First-principles data

LDA (VWN) run on U2SiGeO8 in I-4 (remark: doubtful: it includes the strain energy of another functional's geometry) finished: energy relative to the composition-weighted average of UGeO4 and USiO4 in their I41/a forms = 6.119 meV atom⁻¹